First-principles data

At the r2SCAN+rVV10 level, the (100) face of monoclinic BaAgScTe3 (P21/m) (Ag-terminated, with Te beneath, from the bulk band edges) shows a CBM depth below vacuum of 3.91 eV.

At the r2SCAN+rVV10 level, the (11-20) face of rhombohedral Te2Se (R3m) (Te2Se-terminated, with Te2Se beneath, from the bulk band edges) shows a CBM depth below vacuum of 4.53 eV.

According to r2SCAN+U, the (10-12) face of trigonal CaMgMnF6 (P-31c) (F-terminated, with F and F beneath, from the bulk band edges) has a CBM depth below vacuum of 2.17 eV.

At the hybrid DFT (HSE06) level, the (11-20) face of rhombohedral SrGe7P12 (R-3) (terminated by half a plane of SrGe, with P beneath, from the bulk band edges) shows a CBM depth below vacuum of 3.42 eV.